Within DD-PBE0 on HSE06 geometries, a substitutional Ta impurity at the Zr site neighboring an O interstitial in m-zirconium dioxide (charge 0, spin 1/2, about C1 symmetry, nucleus: Zr with 8 O at 2.05 to 2.39 Å, 2.19 Å from the atom with the most spin) (remark: this charge is never the stable one) is found to have a ⁹¹Zr quadrupole coupling constant C_Q of 21.4 MHz and a local spin population from Voronoi analysis of -0.014 electrons.